DFT results

CdI$_3$ (No. 5), (100)-plane biaxial strain: +0.8% by DD-r2SCANH → onset of strong absorption (10 per μm) 3.787 eV, reflectance at 589 nm 13.10 %, refractive index at 589 nm 2.134, extinction coefficient at 589 nm 0.000, refractive index at 193 nm 1.800, extinction coefficient at 193 nm 0.847